4H-SiC (P63mc, hexagonal), defect pair of sulfur replacing carbon and antisite carbon on the silicon sublattice (SC–CSi), 4H host, defect with charge +1 and Cs point-group symmetry
functional: RPBE at r²SCAN's lattice
interatomic distance d_C–C from the defect C, averaged over 3 adjacent C atoms: 1.572 Å